[PBEsol] CrGeTa [#189]: density ρ = 11.88 g/cc, E_compound − E_competing phases = 25 meV per atom, N(EF) = 0.49 per eV per atom
[r2SCAN] Al5O12Sc3 [#230]: density ρ = 3.86 g/cc, E_compound − E_competing phases = 27 meV per atom, cohesive energy Ec = 6.69 eV per atom
[r2SCAN+rVV10] HO7Sr8 [#225]: density ρ = 4.95 g/cc, cohesive energy Ec = 5.02 eV per atom, N(EF) = 0.254 per eV per atom
[r2SCAN] F4NaNd [#143]: density ρ = 5.13 g/cc, E_compound − E_competing phases = -18 meV per atom
[r2SCAN] B4CW5 [#115]: density ρ = 15.53 g/cc, E_compound − E_competing phases = 88 meV per atom, cohesive energy Ec = 7.47 eV per atom, N(EF) = 0.35 per eV per atom
[r2SCAN] BiO4Sc [#65]: density ρ = 6.83 g/cc, E_compound − E_competing phases = 22 meV per atom, cohesive energy Ec = 5.08 eV per atom
[r2SCAN] CuAlSi2As4 [I-4]: density ρ = 4.40 g/cc, E_compound − E_competing phases = -5 meV per atom, cohesive energy Ec = 3.78 eV per atom
[r2SCAN] InS [#58]: density ρ = 4.45 g/cc, E_compound − E_competing phases = -42 meV per atom, cohesive energy Ec = 3.38 eV per atom; vs experimental value: density 5.18 g/cm³
[r2SCAN+rVV10] Ag3As4CsHg2Se12Sn [#5]: density ρ = 5.70 g/cc, E_compound − E_competing phases = 9 meV per atom, cohesive energy Ec = 2.91 eV per atom
[r2SCAN] AlLiSi5 [#36]: density ρ = 2.07 g/cc, E_compound − E_competing phases = 140 meV per atom, cohesive energy Ec = 4.04 eV per atom
[r2SCAN] Ru2InGa4Al [Pnnm]: density ρ = 7.12 g/cc, E_compound − E_competing phases = 79 meV per atom, cohesive energy Ec = 4.09 eV per atom
[r2SCAN] ordered Hf0.75Ti0.25NiGe [#215]: density ρ = 9.57 g/cc, E_compound − E_competing phases = 8 meV per atom, cohesive energy Ec = 5.61 eV per atom
[SCAN] LaNaP4PbS12Sn [#1]: density ρ = 3.58 g/cc
[optB86b-vdW] BrCs6S [#12]: density ρ = 2.63 g/cc, E_compound − E_competing phases = 73 meV per atom, N(EF) = 0.58 per eV per atom
[PBEsol] ErLuTe2 [R-3m]: density ρ = 9.28 g/cc, E_compound − E_competing phases = 41 meV per atom, N(EF) = 0.56 per eV per atom
[r2SCAN+rVV10] Ba3Pt [#164]: density ρ = 5.11 g/cc, E_compound − E_competing phases = 44 meV per atom, cohesive energy Ec = 3.69 eV per atom, N(EF) = 0.51 per eV per atom
[r2SCAN] CdDyNi4 [#216]: density ρ = 10.07 g/cc, E_compound − E_competing phases = -44 meV per atom, N(EF) = 0.50 per eV per atom
[r2SCAN] Ga2GeN4Zn [#31]: density ρ = 6.07 g/cc, E_compound − E_competing phases = -1 meV per atom, cohesive energy Ec = 4.24 eV per atom
[r2SCAN] HfInNb5Sb [#25]: density ρ = 9.59 g/cc, cohesive energy Ec = 5.62 eV per atom, N(EF) = 1.314 per eV per atom
[r2SCAN+rVV10] In2SbSe2 [#12]: density ρ = 5.99 g/cc, cohesive energy Ec = 3.22 eV per atom
[r2SCAN+rVV10] SSeW [#187]: density ρ = 8.31 g/cc, E_compound − E_competing phases = 20 meV per atom, cohesive energy Ec = 5.45 eV per atom
[r2SCAN] Ag2Ru3Te7 [#31]: density ρ = 8.36 g/cc, E_compound − E_competing phases = 77 meV per atom, cohesive energy Ec = 3.62 eV per atom, N(EF) = 0.08 per eV per atom
[PBEsol] H4Hf3N [#166]: density ρ = 12.49 g/cc, E_compound − E_competing phases = 1 meV per atom, N(EF) = 0.30 per eV per atom
[r2SCAN] C6Ca [#191]: density ρ = 2.56 g/cc, E_compound − E_competing phases = 42 meV per atom, cohesive energy Ec = 6.88 eV per atom, N(EF) = 0.22 per eV per atom